orthorhombic CoNiGeSi (Pmc2₁); SevenNet-l3i5 (machine-learned potential) (remark: doubtful: it relaxed to a cell whose proportions differ from the given one's by over 8%); E_f: -0.39 eV/atom
monoclinic PbSnO₂ (P2₁/m); DFT (PBE) (remark: doubtful: it includes the strain energy of another functional's geometry); E_f: -1.08 eV/atom
monoclinic Ir₂PdNiSi₄ (Pm); DFT-LDA; E_f: -0.67 eV/atom
NbMoN2 (P-6m2); PET-OMat-S (machine-learned potential); E_f: -0.61 eV/atom